Simulation summary

Within HSE12s, SrSnS2(010) (space group P2_1/m) (4.1 Å slab) is found to have a calculated electronic band gap of 2.53 eV.
Within HSE06 hybrid DFT, Ba2Ag3Se2S2(100) (space group I4/mmm) (7.1 Å slab) is found to have a calculated electronic band gap of 0.00 eV.
Mg3YSc3(0001) (space group P6_3/m) (10.5 Å slab) was studied in r2SCAN meta-GGA, where its calculated electronic band gap equals 0.00 eV.
Within DFT (PBEsol), the (001) surface of Sc2Ta3C4 (space group C2/m) (13.7 Å film) is found to have a calculated electronic band gap of 0.00 eV.
Within DFT (PBEsol), a (100)-oriented slab of BaRuZnP (with a thickness of about 8 Å, orientation given in the ordered crystal's own axes) is found to have a calculated electronic band gap of 0.00 eV.
Within HSEsol, the (100) surface of TiNi3Al4 (space group I4/mmm) (3.9 Å film) is found to have a calculated electronic band gap of 0.00 eV.
Within r2SCAN+SOC, BaZn2InSn(100) (space group P4/nmm) (4.6 Å slab) is found to have a calculated electronic band gap of 0.00 eV.
Within HSE06 hybrid DFT, BaCaPb(101) (space group P4/nmm) (8.9 Å slab) (remark: doubtful: the gap is so narrow that the bands may be crossed or inverted) is found to have a calculated electronic band gap of 0.11 eV.
CsBaTeF (space group P4/nmm) was studied in DFT (PBEsol), where its calculated electronic band gap equals 1.27 eV.
Within r2SCAN meta-GGA, the (010) surface of Ta2Pd (space group Fmmm) (12.8 Å film) is found to have a calculated electronic band gap of 0.00 eV.
Within r2SCAN+rVV10, CsCl-type YAl(110) (7.6 Å slab) is found to have a calculated electronic band gap of 0.00 eV.
Within HSE06 hybrid DFT, the (010) surface of Mg2PdAu6 (space group C2/m) (7.9 Å film) is found to have a calculated electronic band gap of 0.00 eV.